When Al4SbPAs2 (Pm) is calculated with PET-OMAD-S (machine-learned potential), the V/N is 23.6 Å³/atom. We ran DFT (r2SCAN) on monoclinic HfVSe4 (P2_1/c) and found that its density of states within about 0.4 eV of the Fermi energy is 0.402 states/eV per atom, its near-E_F spin polarization is 73.78 % and its maximum site-projected spin moment is 1.525 μ_B.